Formula  Symmetry  System  Method  Remark  Result
monoclinic HfO$_2$(-111) hydroxylated to 2.3 bridged and 2.3 terminal OH groups/nm²  -  C atom (bonded to 3 H and C; one of 2 alike) of intact adsorbed SiH3(NEt2), at a coverage of 0.76/nm²  r²SCAN+rVV10  -  d_C-H 1.09 Å; r(C-C) 1.52 Å; height h above the top non-H atom of the adsorbate-free slab 2.6 Å
alpha-Al$_2$O$_3$  #167  Ca–Si defect pair (Ca$_{\mathrm{Al}}$–Si$_{\mathrm{Al}}$), charge -1, spin 1/2, about C1 symmetry, nucleus: O with 3 Al at 1.80 to 1.94 Å, 2.36 Å from the atom with the most spin  r²SCAN on HSE06 geometries  this charge is never the stable one; in a test radical the isotropic part was over 25% off the all-electron value  isotropic ¹⁷O HFCC -111 MHz; ¹⁷O anisotropic hfi parameter (A∥ − a)/2 -11.6 MHz